Simulation summary

Crystal & Symmetry & System & Method & Remark & Result \\
\hline
(100)-oriented silicon (2×1 surface, 1 NH$_{2}$ + 1 H on each dimer, all NH$_{2}$ on one side of the dimer row) & - & etch step (*Si)2(*SiH)Si(NH2) + HBr(g) → (*Si)(*SiH)SiBr(NH2) + *SiH (HBr breaking the Si-Si back bond), 1.18 nm² slab model & r²SCAN+rVV10 & not checked against measurements; a proton is already shared or passed in the adsorbed state & binding energy of the reactant to the surface (negative if bound) -1.08 eV \\
amorphous ZrO2 & - & reaction Zr-O + H2S → Zr-SH + H-O of one molecule with one Zr-O bond, at one 1.96 Å bond picked for a low product, with the attacked Zr bonded to 6 O, and the leaving O to 2 Zr at an angle of 146° to the bond & PBE0-D3(BJ) on r²SCAN+rVV10 geometries & not checked against measurements; a learned potential made the glass; other bonds change too; the search is unsure in glasses with a metal & initial-state energy (molecule next to the bond) referenced to the free gas and the bare glass 0.64 eV \\
wurtzite AlN & P63mc & interstitial N next to interstitial N, charge +1, C1 symmetry, local vibrational mode: the highest of 3, shared by the defect's N and N & PBEsol at r²SCAN's lattice & - & harmonic wavenumber ν̃ 1274 cm⁻¹ \\
H/InN(0001) & - & reaction AlCl3(g) + H* → AlCl2* + HCl(g) (exchange with a surface group; the molecule's Cl atom bonds to the surface group's H atom, and the rest of the molecule stays on the surface) at a surface In atom, H on 3 of every 4 surface atoms, 1.30 nm² slab cell & rev-vdW-DF2//r²SCAN+rVV10 & not checked against measurements & binding energy before reaction (negative if bound) -1.47 eV; net reaction energy including product desorption, from separated reactants to separated products -0.21 eV; pre-desorption reaction energy, from separated reactants to adsorbed products -0.40 eV; energy needed to release the adsorbed product into the gas phase 0.19 eV \\
monoclinic hafnium dioxide & P2$_{1}$/c & Nb-on-Hf substitution adjacent to a S-on-O substitution (Nb$_{Hf}$–S$_{O}$), charge 0, spin 1/2, on the O site with 3 Hf at a mean 2.08 Å, about C1 symmetry, nucleus: Hf with 7 O at 2.04 to 2.25 Å, 3.35 Å from the atom with the most spin & PBEsol on HSE06 geometries & - & net spin within the atom's Voronoi cell 0.011 electrons \\
dissociation of adsorbed SiCl$_{2}$F into adsorbed SiCl$_{2}$ and F on the Co/Si-terminated CoSi$_{2}$(110) surface & - & - & harmonic transition-state theory on optB88-vdW//rev-vdW-DF2 & the same calculation in rev-vdW-DF2 missed its lab check on barriers & log10 of the rate constant of the forward reaction in s⁻¹ at 200 °C 7.9; log10 of the rate constant of the forward reaction in s⁻¹ at 300 °C 8.7; log10 of the rate constant of the forward reaction in s⁻¹ at 400 °C 9.3; base-10 logarithm of the per-site reverse rate constant in s⁻¹ at 300 °C and unit coverages 10.7 \\
acetylacetone (enol) adsorbed on bare zinc-blende ZnS(110) & - & undissociated, 0.82 molecules/nm² & r²SCAN+rVV10 & - & q$_{ads}$ (Bader, net) 0.03 e; vacuum level shift upon adsorption -1.41 eV \\
alpha-gallium mononitride & - & Mn-on-Ga substitution adjacent to a P-on-N substitution (Mn$_{Ga}$–P$_{N}$), charge 0, spin 2, about C3v symmetry, nucleus: N with 4 Ga at 1.98 to 2.01 Å, 2.65 Å from the atom with the most spin & PBEsol on HSE06 geometries & - & ¹⁴N isotropic hyperfine coupling constant 0.69 MHz; axial part b of the ¹⁴N hyperfine interaction (A∥ = a$_{iso}$ + 2b) 0.17 MHz; C$_{Q}$(¹⁴N) 0.48 MHz; net spin within the atom's Voronoi cell 0.012 electrons \\
amorphous indium-zinc oxide (5:1 In:Zn) & - & O atom (bonded to 3 In and 1 Zn at 2.12 to 2.35 Å), quenched sample no. 4, free of defects & HSE06 on r²SCAN geometries & such values missed their lab check; a learned potential made the glass & C_Q(¹⁷O) -3.48 MHz \\
bare Pd(111) surface & - & Si atom (in SiH; bonded to H, and to 3 Pd of the surface) of reacted SiH2I2 (split into SiH (on Pd), H (on Pd) and 2 × I (on Pd)), adsorbed at an areal density of 0.95/nm² & RPBE ΔSCF on r²SCAN+rVV10 geometries & not checked against measurements; other products may be lower & Si 2p3/2 CLS (reference: Si bonded to 2 H and 2 I in SiH$_{2}$I$_{2}$ gas, adsorbate-free surface WF added) -3.27 eV \\
Ge(110)-H surface with 1.5 nm⁻² of additional adsorbed H on top of one H per top Ge atom & - & reaction H(g) → H(surface), A = 1.36 nm² per surface cell & RPBE//r²SCAN+rVV10 & r2SCAN+rVV10 missed its lab check on metals; a rebuilt layer, which a real surface needn't reach & ΔE$_{r}$ averaged over coverage from 0 to this value -1.93 eV \\
α-cristobalite SiO2(101) with 4.9 single silanols per nm² & - & C atom (in C13H17O4Zr; bonded to 3 C and Zr) of the adsorbed product of the step O-Zr(MeCp)2(OMe)* + O3 → O-Zr(MeCp)(OMe)(MeCpO3)* (earlier: Zr(MeCp)2Me(OMe) binds at O-H and loses Me as CH4), coverage 0.61 per nm² & r²SCAN ΔSCF on r²SCAN+rVV10 geometries & its lab check passed, but had no case like this; the product may have lower forms & C 1s binding energy (referenced to the vacuum level of the adsorbate-free surface, calibrated to one measured line) 290.84 eV \\
thermal ALD of ZrSi2 on Si-terminated ZrSi2(021) (axes c < a < b) from Zr(CH3)2Cp2, then SiH3Cl & - & doses: 10 Pa for 2 s then 100 Pa for 10 s, with 5 s purges & a mean-field microkinetic model on rev-vdW-DF2 (worse than guessing on published processes) & this model missed its lab check; the model has no sink for the precursor's carbon, so any that stays limits growth; no growth of ZrSi2, with solid SiC favoured; that may be false, as this functional puts deposition too far uphill & net growth per cycle (GPC) of Si at 400 °C 0.0061 atoms/nm²; net growth per cycle (GPC) of Zr at 400 °C 0.00 atoms/nm² \\
aluminum (100) surface, bare before adsorption, with 9.4 × 10¹⁴ I atoms/cm² adsorbed & - & reaction I(g) → I(surface), A = 1.27 nm² per surface cell & r²SCAN+rVV10 & this method missed its lab check; a rebuilt layer, which a real surface needn't reach & ΔE$_{r}$ averaged over coverage from 0 to this value -2.50 eV \\
reaction CH3OH* → CH3* + OH* on Rh(111) precovered with 1.3 hfac per nm² & - & 1.57 nm² cell, hfac: hexafluoroacetylacetonate & rev-vdW-DF2 & this method missed its lab check on clean surfaces' barriers; the barrier may be too high, as the path starts above the reactants' lowest state; the clean surface's cell may differ in width & ΔΔE_TS (covered − clean, each vs. gas phase) -0.17 eV \\
wet-etch step in which aqueous HF$_{2}$⁻ breaks the Si-Ge bond of the SiGe cluster model SiF$_{3}$-Ge(GeH$_{3}$)$_{3}$ & - & associative pathway, 3 additional explicit waters, etchant concentration 1 mol/L & ωB97M-V/C-PCM//B3LYP-D4 & this method missed its lab check; no saddle was found, so a constrained structure stands in for it & G(TS1) − G(separated reactants) for Si–F formation at 25 °C 41.1 kJ/mol \\